Compound	Space group	Functional	Remark	E_mix (ref. MgSe and MgTe, both Fm-3m) [meV atom⁻¹]
Mg4Te3Se	Pm-3m	hybrid DFT (HSE06)	doubtful: it includes the strain energy of another functional's geometry	38.95